DFT results

compound; theory; remark; calculated insulator bandgap E_g [eV]
4H-SiC–a-Ti0.8Tm0.2O1.9 interface; dielectric-dependent PBE0; "a learned potential made the glass; 4f levels left out"; 4.822
amorphous Al0.9Mg0.1O1.45 on InP; dielectric-dependent PBE0; "a learned potential made the glass; this method failed its lab check"; 7.083